Calculated properties

With HSE06, we obtain for the Y–Zn complex (Y_{Al}–Zn_{Al}) in aluminum nitride (AlN) (charge 0, spin 1/2, about Cs symmetry, nucleus: N with 3 Al at 1.85 to 1.87 Å and 1 Zn at 1.97 Å, 3.08 Å from the atom with the most spin, mean of 2 alike) a smallest-magnitude principal value of the ¹⁴N hyperfine tensor of -0.20 MHz, a ¹⁴N A-tensor eigenvalue of intermediate magnitude of -0.27 MHz, a largest-magnitude principal component of the nitrogen-14 hyperfine interaction of 10.9 MHz and a core-polarization correction to the ¹⁴N Fermi-contact hyperfine coupling of -3.60 MHz.